Computed values

According to harmonic transition-state theory on optB88-vdW//rev-vdW-DF2, the reaction Ru(EtCp)(dmpd)* → Ru(CH3C(CH)CHC(CH2)CH3)(EtCp)* + H* on Ru(0001) precovered with 5.0 H per nm² (1.59 nm² cell, dmpd: 2,4-dimethylpentadienyl) (remark: the same calculation in rev-vdW-DF2 missed its lab check on clean surfaces' barriers; the search may have missed a lower arrangement of the layer; may be too fast, as any rise to the separated fragments isn't counted) has a log10 k_fwd (s⁻¹) at 200 °C of 8.6, a log10 k_fwd (s⁻¹) at 300 °C of 9.3 and a log10 k_fwd (s⁻¹) at 400 °C of 9.9.